Calculated properties

Calculations on the CH3CC/Mo(321) adsorption system with rev-vdW-DF2 yield a shortest bond from adsorbate C to surface Mo of 2.14 Å, a longest C-C bond length within the adsorbate of 1.51 Å and a longest C-H bond length within the adsorbate of 1.11 Å.